Simulation summary

r²SCAN predicts that Ca3O12Sc2Ti3 in R3 has a static dielectric constant of 22.6. r²SCAN+rVV10 gives CCa2NO5Re in P1 a static dielectric constant of 6.8. r²SCAN+rVV10 gives CsGaSe3 in P21/c a static dielectric constant of 8.1. r²SCAN predicts that BiO8SmV2 in I-4m2 has a static dielectric constant of 25.3. r²SCAN gives K2LiGaF6 in P4/mmm a static dielectric constant of 9.4. HSE gives Cs2O13Ti6 in C2/m a static dielectric constant of 50.2. r²SCAN+rVV10 gives CuS2Sc in Pnma a static dielectric constant of 17.7. r²SCAN gives hafnyl fluoride in R-3m a static dielectric constant of 7.8.